Simulation summary

- film of cubic Fe(110) on trigonal Te(101̄0): r2SCAN+rVV10 (remark: this method failed a lab check: work of separation) interfacial work of separation 2.31 J m⁻²
- film of fcc Pt(110) on rhombohedral BaTiO₃(112̄0): r2SCAN+rVV10 (remark: this method failed a lab check: work of separation) interfacial work of separation 1.57 J m⁻²